{"formula": "Mo2AlN", "sg": "P-6m2", "xc": "r2SCAN meta-GGA", "E_form [eV atom⁻¹]": -0.35}
{"formula": "ZnCd5S2Te4", "sg": "P3m1", "xc": "r2SCAN meta-GGA", "E_form [eV atom⁻¹]": -0.61}
{"formula": "Y2N", "sg": "P6_3mc", "xc": "PET-OMat-S (machine-learned potential)", "E_form [eV atom⁻¹]": -1.13}
{"formula": "BaLiCuO2", "sg": "P-4m2", "case": "2 + 2 superlattice", "xc": "MS2", "remark": "doubtful: it includes the strain energy of another functional's geometry", "E_form [eV atom⁻¹]": -1.74}
{"formula": "Na2TiAlTe4", "sg": "P-3m1", "case": "1 + 1 superlattice", "xc": "MACE-MPA-0 (machine-learned potential)", "E_form [eV atom⁻¹]": -0.72}
{"formula": "cubic VN", "expt.": "formation enthalpy -52 kcal/mol (298 K)", "xc": "PET-OMat-S (machine-learned potential)", "E_form [eV atom⁻¹]": -1.04}
{"formula": "Zr2Hf2C", "sg": "P4mm", "case": "periodic 2/2 multilayer", "xc": "BEEF-vdW", "E_form [eV atom⁻¹]": -0.27}
{"formula": "ZrSrN2", "sg": "R-3m", "xc": "PET-OMat-S+D3(BJ) (machine-learned potential)", "E_form [eV atom⁻¹]": -1.53}